First-principles data

r2SCAN with HSE06 band edges predicts that B vacancy in BiB3O6 (space group Pca21) (site 4a at 0.0 0.82 0.08) (remark: further charges may be stable) has an unpaired-spin count for q = +3 of 0.00, an unpaired-spin count for q = +1 of 0.00, an unpaired-spin count for q = 0 of 1, an unpaired-spin count for q = -1 of 0.00 and an unpaired-spin count for q = -3 of 0.00. r2SCAN with HSE06 band edges gives the zirconium self-interstitial (Zr_i) in Mg6ZrO8 (space group Fm-3m) (remark: further charges may be stable; The perfect crystal gains by a distortion that a defect or a carrier set off in another calculation, so it is probably unstable at 0 K, and these numbers are for the undistorted form) an unpaired-spin count for q = +4 of 0.00, an unpaired-spin count for q = +3 of 1, an unpaired-spin count for q = +2 of 2, an unpaired-spin count for q = +1 of 3 and an unpaired-spin count for q = 0 of 2. r2SCAN+rVV10 with HSE06 band edges predicts that a magnesium substitutional on aluminum (Mg_Al) in CH10AlFN2O6P2 (space group Cmcm) (remark: further charges may be stable) has an unpaired-spin count for q = 0 of 1 and an unpaired-spin count for q = -1 of 0.00. r2SCAN+rVV10 with HSE06 band edges gives S vacancy in W3Se4S2 (space group P-6m2) (remark: further charges may be stable; The perfect crystal gains by a distortion that a defect or a carrier set off in another calculation, so it is probably unstable at 0 K, and these numbers are for the undistorted form) an unpaired-spin count for q = 0 of 0.00 and an unpaired-spin count for q = -1 of 1. r2SCAN with HSE06 band edges predicts that an oxygen monovacancy (V_O) in Ba3Nb2O2(PO4)4 (space group P-1) (lattice site 2i, frac. coords [0.05, 0.19, 0.22]) (remark: further charges may be stable) has an unpaired-spin count for q = +2 of 0.00, an unpaired-spin count for q = +1 of 1, an unpaired-spin count for q = 0 of 0.00 and an unpaired-spin count for q = -1 of 1. r2SCAN+rVV10 with HSE06 band edges gives a tin substitutional on antimony (Sn_Sb) in Sr5Al2Sb6 (space group Pnma) (Wyckoff site 4c, atomic coordinates 0.5, 0.25, 0.91) an unpaired-spin count for q = 0 of 1 and an unpaired-spin count for q = -1 of 0.00. r2SCAN+rVV10 with HSE06 band edges gives a chromium substitutional on magnesium (Cr_Mg) in MgInAlTe4 (space group I-4) an unpaired-spin count for q = +1 of 3, an unpaired-spin count for q = 0 of 4 and an unpaired-spin count for q = -1 of 5. r2SCAN with HSE06 band edges predicts that a carbon substitutional on oxygen (C_O) in BaTa2O6 (space group P-31m) (remark: further charges may be stable) has an unpaired-spin count for q = +4 of 0.00, an unpaired-spin count for q = +2 of 0.00, an unpaired-spin count for q = +1 of 1, an unpaired-spin count for q = -1 of 1 and an unpaired-spin count for q = -2 of 0.00. r2SCAN with HSE06 band edges predicts that a carbon substitutional on oxygen (C_O) in alpha-Li5AlO4 (Wyckoff site 8c, atomic coordinates 0.01, 0.51, 0.75) (remark: further charges may be stable) has an unpaired-spin count for q = +4 of 0.00, an unpaired-spin count for q = +2 of 2, an unpaired-spin count for q = +1 of 3, an unpaired-spin count for q = 0 of 2, an unpaired-spin count for q = -1 of 1 and an unpaired-spin count for q = -2 of 0.00. r2SCAN+rVV10 with HSE06 band edges gives an arsenic monovacancy (V_As) in MgBeSn2As4 (space group I-4) an unpaired-spin count for q = +1 of 0.00, an unpaired-spin count for q = 0 of 1 and an unpaired-spin count for q = -1 of 0.00. r2SCAN+rVV10 with HSE06 band edges predicts that a magnesium substitutional on aluminum (Mg_Al) in Ag2InAlSe4 (space group I-4) has an unpaired-spin count for q = 0 of 1 and an unpaired-spin count for q = -1 of 0.00. r2SCAN with HSE06 band edges gives an aluminum substitutional on hafnium (Al_Hf) in Hf3SnO8 (space group P2) (Wyckoff site 1c, atomic coordinates 0.5, 0.5, 0) an unpaired-spin count for q = +2 of 1, an unpaired-spin count for q = +1 of 0.00, an unpaired-spin count for q = 0 of 1 and an unpaired-spin count for q = -1 of 0.00. r2SCAN+rVV10 with HSE06 band edges predicts that F on S's site in InGaS3 (space group Cmc21) (site 4a at 0 0.4 0.69) has an unpaired-spin count for q = +1 of 0.00, an unpaired-spin count for q = 0 of 1 and an unpaired-spin count for q = -1 of 0.00. r2SCAN with HSE06 band edges predicts that a silicon substitutional on antimony (Si_Sb) in hexagonal perovskite Ba3MgSb2O9 (remark: further charges may be stable) has an unpaired-spin count for q = +1 of 0.00, an unpaired-spin count for q = 0 of 1 and an unpaired-spin count for q = -1 of 0.00. r2SCAN with HSE06 band edges predicts that a silicon substitutional on aluminum (Si_Al) in AlTaO4 (space group I41md) (remark: further charges may be stable) has an unpaired-spin count for q = +1 of 0.00 and an unpaired-spin count for q = 0 of 1. r2SCAN with HSE06 band edges predicts that an yttrium substitutional on cerium (Y_Ce) in stetindite (CeSiO4) (remark: further charges may be stable) has an unpaired-spin count for q = 0 of 1 and an unpaired-spin count for q = -1 of 0.00. r2SCAN with HSE06 band edges gives a silicon substitutional on aluminum (Si_Al) in Al4SnO7 (space group Pmn21) (4b (0.12, 0.17, 0)) an unpaired-spin count for q = +1 of 0.00 and an unpaired-spin count for q = 0 of 1. r2SCAN with HSE06 band edges predicts that Eu on Sn's site in Be2SnSiAs4 (space group I-4) has an unpaired-spin count for q = +1 of 6, an unpaired-spin count for q = -1 of 6 and an unpaired-spin count for q = -2 of 7. r2SCAN with HSE06 band edges gives the cesium self-interstitial (Cs_i) in Cs4Mg3H10 (space group Cmce) (remark: further charges may be stable) an unpaired-spin count for q = +1 of 0.00 and an unpaired-spin count for q = 0 of 1. r2SCAN with HSE06 band edges gives Co on Cd's site in Ag4CdSi2S7 (space group Cc) (remark: further charges may be stable) an unpaired-spin count for q = 0 of 3 and an unpaired-spin count for q = -1 of 2. r2SCAN with HSE06 band edges predicts that a beryllium substitutional on boron (Be_B) in γ-LiBO2 has an unpaired-spin count for q = +1 of 0.00, an unpaired-spin count for q = 0 of 1 and an unpaired-spin count for q = -1 of 0.00. r2SCAN with HSE06 band edges gives a germanium substitutional on boron (Ge_B) in w-BN an unpaired-spin count for q = +1 of 0.00, an unpaired-spin count for q = 0 of 1 and an unpaired-spin count for q = -1 of 0.00. r2SCAN with HSE06 band edges gives a sulfur monovacancy (V_S) in Cu2SiS3 (space group Cmc21) (8b (0.16, 0.18, 0.38)) (remark: further charges may be stable) an unpaired-spin count for q = 0 of 0.00, an unpaired-spin count for q = -1 of 1 and an unpaired-spin count for q = -2 of 0.00. r2SCAN with HSE06 band edges gives a zinc monovacancy (V_Zn) in stannite CuZn2InS4 (space group I-42m) (remark: further charges may be stable) an unpaired-spin count for q = -1 of 1 and an unpaired-spin count for q = -2 of 0.00. r2SCAN with HSE06 band edges predicts that an aluminum monovacancy (V_Al) in sapphire (Al2O3) (remark: further charges may be stable) has an unpaired-spin count for q = -1 of 2, an unpaired-spin count for q = -2 of 1 and an unpaired-spin count for q = -3 of 0.00. r2SCAN with HSE06 band edges gives F on O's site in corundum-type Mg4Ta2O9 (space group P-3c1) (site 6f at 0.29 0 0.25) an unpaired-spin count for q = +1 of 0.00, an unpaired-spin count for q = 0 of 1 and an unpaired-spin count for q = -1 of 0.00. r2SCAN with HSE06 band edges gives N on O's site in Sr2AlNbO6 (space group Fm-3m) an unpaired-spin count for q = +1 of 2, an unpaired-spin count for q = 0 of 1 and an unpaired-spin count for q = -1 of 0.00. r2SCAN with HSE06 band edges predicts that a zinc substitutional on magnesium (Zn_Mg) in MgO has an unpaired-spin count for q = +1 of 1 and an unpaired-spin count for q = 0 of 0.00. r2SCAN with HSE06 band edges gives a calcium monovacancy (V_Ca) in clinopyroxene CaMgGe2O6 an unpaired-spin count for q = -1 of 1 and an unpaired-spin count for q = -2 of 0.00. r2SCAN with HSE06 band edges predicts that the magnesium self-interstitial (Mg_i) in MgPdPt2O6 (space group Cmmm) (remark: further charges may be stable) has an unpaired-spin count for q = +2 of 0.00 and an unpaired-spin count for q = +1 of 1. r2SCAN+rVV10 with HSE06 band edges predicts that sulfur on the arsenic site (S_As) in InAsS3 (space group Cmc21) has an unpaired-spin count for q = +1 of 0.00, an unpaired-spin count for q = 0 of 1 and an unpaired-spin count for q = -1 of 0.00. r2SCAN with HSE06 band edges predicts that a zirconium substitutional on lanthanum (Zr_La) in monoclinic LaTaO4 (space group P21/c) (remark: further charges may be stable) has an unpaired-spin count for q = +2 of 1, an unpaired-spin count for q = +1 of 0.00 and an unpaired-spin count for q = 0 of 1.